{"formula": "monoclinic WYN₃", "sg": "Pm", "xc": "PET-OMat-S (machine-learned potential)", "shear modulus (VRH average) [GPa]": 45.45, "polycrystalline Young's modulus (Hill) [GPa]": 120.5, "ν_VRH": 0.325, "longitudinal sound speed in the polycrystalline material [km s⁻¹]": 5.106, "isotropic aggregate VS [km s⁻¹]": 2.598, "elastic Debye temperature θD [K]": 347.4}
{"formula": "orthorhombic MgCaGe₃", "sg": "Pmn2₁", "xc": "PBEsol", "formation energy per atom [eV/atom]": -0.21}